First-principles data

When Ni$_{4}$FeMn$_{3}$ in I4/mmm, no. 139 is calculated with r²SCAN, the shear modulus μ is 67 GPa and the Young's modulus is 176 GPa.
When VHfFeMgO$_{6}$ in R3, no. 146 is calculated with r2SCAN+U, the shear modulus μ is 86 GPa and the Young's modulus is 226 GPa.
When Mn$_{13}$O$_{24}$P$_{2}$ in I$\bar{4}$c2, no. 120 is calculated with r2SCAN+U, the shear modulus μ is 81 GPa and the Young's modulus is 209 GPa.
We ran r²SCAN on In$_{2}$Pd$_{5}$Ni in P4/nmm, no. 129 and found that its shear modulus μ is 49 GPa and its Young's modulus is 133 GPa.